Calculated properties

Formula	Symmetry	Case	Theory	Remark	Result
monoclinic hafnium oxide	P2₁/c, No. 14	C_O–Zr_Hf complex, charge -1, spin 1/2, on the O site with 4 Hf at a mean 2.20 Å, about C1 symmetry, nucleus: C with 3 Hf at 2.15 to 2.27 Å and 1 Zr at 2.18 Å, part of the defect and with the most spin	r2SCAN on HSE06 geometries	this charge is never the stable one	site spin magnetisation (Voronoi-cell integration) 0.686 electrons
4H-silicon carbide	-	Cl_C–Fᵢ complex, 4H polytype, charge +1, spin 1/2, on the hexagonal site of C, about C1 symmetry, nucleus: Si with 4 C at 1.87 to 1.91 Å, 3.13 Å from the atom with the most spin	DFT-HSE06	-	site spin magnetisation (Voronoi-cell integration) 0.018 electrons; spin-up minus spin-down s occupation in the atom's PAW sphere 0.003 electrons; PAW-sphere p spin population of the atom 0.005 electrons; d-projected spin magnetization within the atom's PAW sphere 0.001 electrons